{"compound": "4H-SiC", "space_group": "P63mc", "system": "Sc on Si's site, 4H polytype, charge 0, spin 1/2, on the quasi-cubic site of Si, about Cs symmetry, nucleus: Si with 4 C at 1.87 to 1.88 Å, 1.87 Å from the atom with the most spin, mean of 3 alike", "method": "PBEsol on HSE06 geometries", "remark": "the isotropic part lacks core polarization", "²⁹Si isotropic hf coupling (A_xx + A_yy + A_zz)/3 [MHz]": 13.9, "b(²⁹Si) (A∥ = a + 2b) [MHz]": -0.81}
{"compound": "diamond cubic Si", "space_group": "Fd-3m", "system": "Se on Si's site next to interstitial Ni, charge +1, spin 1/2, about Cs symmetry, nucleus: Si with 4 Si at 2.35 to 2.36 Å, 5.8 Å from the atom with the most spin, mean of 2 alike", "method": "HSE06", "remark": "probably depends on the cell's size; the isotropic part lacks core polarization", "²⁹Si isotropic hf coupling (A_xx + A_yy + A_zz)/3 [MHz]": -16.0, "b(²⁹Si) (A∥ = a + 2b) [MHz]": -0.48}